Calculated properties

According to r²SCAN, a Zn atom (bonded to 3 O; 2.67 Å from the defect) at interstitial H (charge -1; as a hydroxyl; nearest metals Ga at 2.4 Å, Zn at 2.7 Å, In at 2.7 Å, In at 2.9 Å and Ga at 2.9 Å) in amorphous InGaZnO4 of low density (4.75 g/cm³) (remark: such values missed their lab check; a learned potential made the glass; it may ionize in a larger cell; metals trap two of the electrons, and in HSE06 such forms are almost never as stable as charge +1) has a ⁶⁷Zn quadrupole coupling C_Q (eQV_zz/h) of 48.4 MHz and an EFG asymmetry parameter η of 0.54.